DFT results

crystal	space group	system	theory	remark	result
trigonal ordered Cd0.5Hg0.5Se(11-20) surface	P3m1, #156	thickness t = 8.7 Å	PBEsol	-	average nearest-neighbour interatomic distance 2.590 Å; geometric slab thickness excluding atomic radii 6.915 Å; closest atom–atom distance 2.563 Å
orthorhombic SeTi(001) surface	Pnma, #62	thickness t = 12.5 Å	PBE	doubtful: this method may have relaxed the cell to another structure than the given one	average nearest-neighbour interatomic distance 2.532 Å; geometric slab thickness excluding atomic radii 11.39 Å; closest atom–atom distance 2.462 Å
rutile O2Sn(001) surface	-	thickness t = 6.5 Å	PBE	-	average nearest-neighbour interatomic distance 2.004 Å; geometric slab thickness excluding atomic radii 5.175 Å; closest atom–atom distance 1.986 Å
orthorhombic OTeV(100) surface	Cmmm, #65	thickness t = 9.6 Å	PBE	-	average nearest-neighbour interatomic distance 2.111 Å; geometric slab thickness excluding atomic radii 8.500 Å; closest atom–atom distance 1.766 Å
monoclinic Se4TaW	C2/m, #12	2D form, 3-layer	PBE+D3(BJ)	-	average nearest-neighbour interatomic distance 2.553 Å; thickness between the outermost atoms 16.10 Å; average layer spacing d_avg 6.330 Å
monoclinic S4SnZr	P2/m, #10	2D form, 2-layer	PBE+D3(BJ)	-	average nearest-neighbour interatomic distance 2.554 Å; thickness between the outermost atoms 8.746 Å; average layer spacing d_avg 5.793 Å
trigonal Al6As5Sb(10-10) surface	P31m, #157	thickness t = 6.1 Å	PBEsol	-	average nearest-neighbour interatomic distance 2.450 Å; geometric slab thickness excluding atomic radii 4.509 Å; closest atom–atom distance 2.404 Å
orthorhombic perovskite O3RuSr(001) surface	-	thickness t = 8.3 Å	PBEsol	-	average nearest-neighbour interatomic distance 2.026 Å; geometric slab thickness excluding atomic radii 7.569 Å; closest atom–atom distance 1.845 Å